Calculated properties

Calculations on the reaction Ru(MeCp)2* + H* → Ru(MeCp)* + MeCpH* on Ru(0001) (MeCpH: 1-methylcyclopentadiene) with r2SCAN+rVV10//rev-vdW-DF2 (remark: this method puts whole depositions too far uphill) yield a reaction energy with each species adsorbed separately of -1.66 eV. Calculations on Si(OSiH3)3-GeH3 + OH⁻(aq) (Si–Ge cleavage, cluster model of SiGe under native oxide) (3 extra explicit H2O, [etchant] = 1 M, associative pathway) with ωB97M-V/C-PCM//B3LYP-D4 (remark: this method missed its lab check) yield a G(reactant complex) − G(separated reactants) at 25 °C of 44.2 kJ mol⁻¹, a Gibbs energy of activation Δ‡G for TS1 measured from the isolated reactants (formation of the Si-O bond, 25 °C) of 41.8 kJ mol⁻¹, a relative free energy ΔG of the adduct IM1 at 25 °C (separated reactants taken as zero) of -6.2 kJ mol⁻¹, a ΔG of TS2 vs. separated reactants (Si–Ge cleavage, 25 °C) of 2.3 kJ mol⁻¹, a relative free energy of the bond-cleaved second intermediate bearing a new group on its center (25 °C, sum of isolated reactants set to zero) of -48.4 kJ mol⁻¹ and a ΔG(separated reactants → H-transfer TS3) at 25 °C of -37.6 kJ mol⁻¹. Calculations on the iron–rhodium neutral-atom pair in isolation (lowest-energy state found, zero impact parameter, as a function of c.m. collision energy) with scalar-relativistic Hartree-Fock (remark: not checked against measurements) yield a turning-point distance for a collision energy of 3 eV of 1.902 Å, a turning-point distance for a collision energy of 10 eV of 1.595 Å, a turning-point distance for a collision energy of 30 eV of 1.307 Å, a turning-point distance for a collision energy of 100 eV of 1.026 Å, a turning-point distance for a collision energy of 300 eV of 0.806 Å and a turning-point distance for a collision energy of 1000 eV of 0.602 Å. With HSE06, we obtain for single Zr adatom on a freestanding 1T-ZrSe2 monolayer (remark: depends on the cell's size; not checked against measurements) a binding energy of the free neutral atom to the sheet (positive if bound) of 5.02 eV.